LT-ZrMo2O8 was studied in r²SCAN, where its dominant Raman mode frequency equals 1003 cm-1, its percent of the area under the Raman spectrum due to the strongest band equals 17, its Raman efficiency (strongest line) equals 220 ×10⁻⁹ per cm per sr, its total Raman scattering efficiency S equals 1300 ×10⁻⁹ per cm per sr and its directionally averaged high-frequency permittivity equals 3.46.

Within r²SCAN, Na4SnO3 in Cc, no. 9 is found to have a dominant Raman mode frequency of 190 cm-1, a percent of the area under the Raman spectrum due to the strongest band of 10, a Raman efficiency (strongest line) of 67 ×10⁻⁹ per cm per sr, a total Raman scattering efficiency S of 680 ×10⁻⁹ per cm per sr and a directionally averaged high-frequency permittivity of 3.48.

Nd2AlO3N in I4mm, no. 107 was studied in r²SCAN, where its dominant Raman mode frequency equals 251 cm-1, its percent of the area under the Raman spectrum due to the strongest band equals 25, its Raman efficiency (strongest line) equals 160 ×10⁻⁹ per cm per sr, its total Raman scattering efficiency S equals 660 ×10⁻⁹ per cm per sr and its directionally averaged high-frequency permittivity equals 5.43.

ScPt2Al in Fm-3m, no. 225 was studied in r²SCAN, where its dominant Raman mode frequency equals 62 cm-1.

LiP5 in Pna2_1, no. 33 was studied in r²SCAN, where its dominant Raman mode frequency equals 396 cm-1, its percent of the area under the Raman spectrum due to the strongest band equals 22, its Raman efficiency (strongest line) equals 3100 ×10⁻⁹ per cm per sr, its total Raman scattering efficiency S equals 14000 ×10⁻⁹ per cm per sr and its directionally averaged high-frequency permittivity equals 9.45.

Within r²SCAN, trigonal KLiSO4 is found to have a dominant Raman mode frequency of 1008 cm-1, a percent of the area under the Raman spectrum due to the strongest band of 58, a Raman efficiency (strongest line) of 55 ×10⁻⁹ per cm per sr, a total Raman scattering efficiency S of 95 ×10⁻⁹ per cm per sr and a directionally averaged high-frequency permittivity of 2.19.

ScGeNbO6 in P42nm was studied in r²SCAN, where its dominant Raman mode frequency equals 612 cm-1, its percent of the area under the Raman spectrum due to the strongest band equals 17, its Raman efficiency (strongest line) equals 160 ×10⁻⁹ per cm per sr, its total Raman scattering efficiency S equals 950 ×10⁻⁹ per cm per sr and its directionally averaged high-frequency permittivity equals 4.91.

Within r2SCAN+rVV10 and r2SCAN, Se2F in P1, no. 1 is found to have a dominant Raman mode frequency of 105 cm-1, a percent of the area under the Raman spectrum due to the strongest band of 22, a Raman efficiency (strongest line) of 49000 ×10⁻⁹ per cm per sr, a total Raman scattering efficiency S of 220000 ×10⁻⁹ per cm per sr and a directionally averaged high-frequency permittivity of 7.23.

Lu4Hf3O12 in P-1, no. 2 was studied in r²SCAN, where its dominant Raman mode frequency equals 457 cm-1, its percent of the area under the Raman spectrum due to the strongest band equals 10, its Raman efficiency (strongest line) equals 27 ×10⁻⁹ per cm per sr, its total Raman scattering efficiency S equals 280 ×10⁻⁹ per cm per sr and its directionally averaged high-frequency permittivity equals 4.15.

Within r²SCAN, Ba5(BO3)3Br in C222_1, no. 20 is found to have a dominant Raman mode frequency of 255 cm-1, a percent of the area under the Raman spectrum due to the strongest band of 12, a Raman efficiency (strongest line) of 17 ×10⁻⁹ per cm per sr, a total Raman scattering efficiency S of 140 ×10⁻⁹ per cm per sr and a directionally averaged high-frequency permittivity of 3.16.

NaSm3SiS7 in P6_3, no. 173 was studied in r²SCAN, where its dominant Raman mode frequency equals 396 cm-1, its percent of the area under the Raman spectrum due to the strongest band equals 26, its Raman efficiency (strongest line) equals 330 ×10⁻⁹ per cm per sr, its total Raman scattering efficiency S equals 1300 ×10⁻⁹ per cm per sr and its directionally averaged high-frequency permittivity equals 6.30.

WO2(SeO3) in Cc, no. 9 was studied in r²SCAN, where its dominant Raman mode frequency equals 54 cm-1, its percent of the area under the Raman spectrum due to the strongest band equals 24, its Raman efficiency (strongest line) equals 1400 ×10⁻⁹ per cm per sr, its total Raman scattering efficiency S equals 5600 ×10⁻⁹ per cm per sr and its directionally averaged high-frequency permittivity equals 4.42.

Within r²SCAN, LaY3S6 in P21/m is found to have a dominant Raman mode frequency of 267 cm-1, a percent of the area under the Raman spectrum due to the strongest band of 13, a Raman efficiency (strongest line) of 170 ×10⁻⁹ per cm per sr, a total Raman scattering efficiency S of 1300 ×10⁻⁹ per cm per sr and a directionally averaged high-frequency permittivity of 6.19.

Within r2SCAN+rVV10 and r2SCAN, ZrP2Se6 in R3, no. 146 is found to have a dominant Raman mode frequency of 223 cm-1, a percent of the area under the Raman spectrum due to the strongest band of 26, a Raman efficiency (strongest line) of 3300 ×10⁻⁹ per cm per sr, a total Raman scattering efficiency S of 13000 ×10⁻⁹ per cm per sr and a directionally averaged high-frequency permittivity of 7.47.

BaYMgNbO6 in P1, no. 1 was studied in r²SCAN, where its dominant Raman mode frequency equals 751 cm-1, its percent of the area under the Raman spectrum due to the strongest band equals 27, its Raman efficiency (strongest line) equals 160 ×10⁻⁹ per cm per sr, its total Raman scattering efficiency S equals 610 ×10⁻⁹ per cm per sr and its directionally averaged high-frequency permittivity equals 4.31.

Within r²SCAN, MgBeO2 in Pna2_1, no. 33 is found to have a dominant Raman mode frequency of 536 cm-1, a percent of the area under the Raman spectrum due to the strongest band of 16, a Raman efficiency (strongest line) of 5.3 ×10⁻⁹ per cm per sr, a total Raman scattering efficiency S of 34 ×10⁻⁹ per cm per sr and a directionally averaged high-frequency permittivity of 2.89.